Simulation summary

HSE06 run on ordered Hf0.5Zr0.5O2 (Pc), nearest-neighbor La(Hf)–v(O) pair, polar orthorhombic phase, Hf and Zr in alternate (001) planes, charge 0, spin 1/2, on the O site with 2 Hf and 1 Zr at a mean 2.11 Å, about C1 symmetry, nucleus: Zr with 6 O at 2.04 to 2.23 Å, with the most spin finished: f-projected spin magnetization within the atom's PAW sphere = 0.001 electrons